{"formula": "AlN(0001), with NH2 on three in four of the top Al atoms and NH3 on the rest", "case": "bis(ethylbenzene)molybdenum adsorbed, 1.00 nm² cell", "xc": "r2SCAN+rVV10", "remark": "the polar slab has an unscreened field", "shortest distance from the molecule's H to the surface's H [Å]": 2.07, "net Bader charge of the adsorbed molecule [e]": -0.02}
{"formula": "HF-modified wurtzite ZnO(10-10) (1.5 molecules/nm² adsorbed on the clean surface)", "case": "1.34 nm^2 surface supercell", "xc": "r2SCAN+rVV10", "shift of the vacuum level from the unmodified surface (against the potential deep in the slab) [eV]": 0.58}
{"formula": "bare Ru(0001) slab", "case": "tricarbonyl(trimethylenemethane)ruthenium adsorbed on a full inhibitor layer of aniline (bound by aniline → C6H6N* + ½ H2; 1.9 per nm²), less one molecule per cell,, simulation cell cross-section 1.57 nm²", "xc": "transition-state theory on rev-vdW-DF2//r2SCAN+rVV10", "remark": "not checked against measurements; with estimated vibrations", "Arrhenius activation energy of molecular desorption (250 °C) [eV]": 3.41, "log10 of the rate constant of molecular desorption in s⁻¹ (150 °C)": -22.5, "log10 of the rate constant of molecular desorption in s⁻¹ (250 °C)": -14.7, "log10 of the rate constant of molecular desorption in s⁻¹ (350 °C)": -9.4}
{"formula": "clean and atomically smooth fcc Cu(100) surface", "case": "slab cell with in-plane area A = 102 Å^2", "xc": "LAK + Boltzmann transport", "remark": "the same calculation in r2SCAN missed its lab check", "diffuseness 1 - p of electron scattering (share of drift momentum lost, 0 if specular)": 0.007, "added resistivity times thickness per surface of a thick film [μΩ cm nm]": 0.08, "diffuseness 1 - p of electron scattering (share of drift momentum lost, 0 if specular) (before relaxation)": 0.005, "added resistivity times thickness per surface of a thick film (if it were fully diffuse) [μΩ cm nm]": 11.40}
{"formula": "CHNH* → HCN* + H* on Mo(321)", "xc": "harmonic transition-state theory on optB88-vdW//rev-vdW-DF2", "remark": "the same calculation in rev-vdW-DF2 missed its lab check on barriers", "log10 of the forward rate constant in s⁻¹ (200 °C)": 2.3, "log10 of the forward rate constant in s⁻¹ (300 °C)": 4.2, "log10 of the forward rate constant in s⁻¹ (400 °C)": 5.6, "log10 of the backward rate constant in s⁻¹ (300 °C, per site at unit coverages)": -3.7}
{"formula": "Si–O bond-breaking reaction in the etching of SiO2 by aqueous OH⁻ with N(CH3)4⁺, modeled by the Si(OH)3-OSi(OH)3 cluster", "case": "associative reaction path, 1 M etchant as a preformed complex, 3 added explicit waters", "xc": "ωB97M-V/C-PCM//B3LYP-D4", "remark": "this method missed its lab check", "Gibbs energy of the reactant complex relative to the separated reactants (25 °C) [kJ/mol]": -46.9, "Gibbs energy of the first transition state relative to the separated reactants (Si-O forms and 2 H transfers, 25 °C) [kJ/mol]": 9.5, "Gibbs energy of the intermediate relative to the separated reactants (adduct, 25 °C) [kJ/mol]": -25.0, "Gibbs energy of the second transition state relative to the separated reactants (Si-O breaks, 25 °C) [kJ/mol]": 7.2, "Gibbs energy of the product complex relative to the separated reactants (25 °C) [kJ/mol]": -32.7}
{"formula": "Ru + Hg system (two neutral atoms in free space)", "case": "lowest state found, repulsive part of V(R), classical collision of moving Ru with stationary Hg, lab-frame projectile energy", "xc": "scalar-relativistic r2SCAN", "remark": "not checked against measurements", "nuclear stopping cross section (at 150 eV) [eV Å²]": 368, "nuclear stopping cross section (at 451 eV) [eV Å²]": 713, "nuclear stopping cross section (at 1504 eV) [eV Å²]": 1390, "nuclear stopping cross section (at 4512 eV) [eV Å²]": 2350}
{"formula": "reaction SiCl* + H* → HCl* + Si* on Si-terminated MnP-type RhSi(011) (axes b < a < c)", "xc": "optB88-vdW//rev-vdW-DF2", "remark": "not checked against measurements", "reaction energy (each species adsorbed separately) [eV]": 1.00}